Simulation summary

## Ti3Au5 [P4/mmm, no. 123], (110) surface, thickness t = 7.2 Å
PBEsol+DMFT results
largest lasting moment of a d shell in the paramagnet: 0.784 μB
largest instantaneous moment of a d shell: 1.801 μB
mass enhancement of the quasiparticles: 1.648

## Ca2FeWO6 [R3]
PBEsol+DMFT results
largest lasting moment of a d shell in the paramagnet: 3.786 μB
largest instantaneous moment of a d shell: 3.824 μB

## Mn6Ge2P [P-62m]
PBEsol+DMFT results
largest lasting moment of a d shell in the paramagnet: 3.045 μB
largest instantaneous moment of a d shell: 3.308 μB

## W2VSnS8 [Imm2, no. 44]
PBEsol+DMFT results
largest lasting moment of a d shell in the paramagnet: 0.962 μB
largest instantaneous moment of a d shell: 1.942 μB

## Co3Al4 [R3m], (11-20) surface, 4.1 Å film
PBEsol+DMFT results
largest lasting moment of a d shell in the paramagnet: 1.144 μB
largest instantaneous moment of a d shell: 1.680 μB
mass enhancement of the quasiparticles: 2.992

## BaMn2As2O [P4/mmm, no. 123], neutral As on the Mn site (AsMn), calculated in a cell of 24 atoms
PBEsol+DMFT results
largest lasting moment of a d shell in the paramagnet: 3.866 μB
largest instantaneous moment of a d shell: 3.995 μB

## Co4Zn [I4/m], (110) surface, 11.8 Å film
PBEsol+DMFT results
largest lasting moment of a d shell in the paramagnet: 1.585 μB
largest instantaneous moment of a d shell: 1.837 μB
mass enhancement of the quasiparticles: 3.688

## perovskite zinc metagermanate [Pnma, no. 62], Cu substituting for Ge (CuGe), substitution level 1/8
PBEsol+DMFT results
largest lasting moment of a d shell in the paramagnet: 0.433 μB
largest instantaneous moment of a d shell: 0.976 μB